Calculated properties

V8Ga4CN3 (space group P-3m1, #164) was studied in r²SCAN, where its shear modulus equals 110 GPa, its Young's modulus equals 266 GPa, its Poisson ratio equals 0.21, its density equals 6.61 g/cm³, its hydrostatic bulk modulus equals 152 GPa and its universal anisotropy index equals 0.61.
Mn3V2Si3O12 (space group P-1, #2) was studied in r2SCAN+U, where its shear modulus equals 63.0 GPa, its Young's modulus equals 167 GPa, its Poisson ratio equals 0.33, its density equals 4.34 g/cm³, its hydrostatic bulk modulus equals 162 GPa and its universal anisotropy index equals 0.05.